DFT results

1. rhombohedral KNbO3 (space group R3m): PBE length of lattice vector a 5.730 Å, cell length c 7.055 Å, density 4.470 g/cm^3, mean nearest-neighbor separation 2.069 Å [measured: KNbO3 (orthorhombic, Amm2): density = 4.617 g/cm³]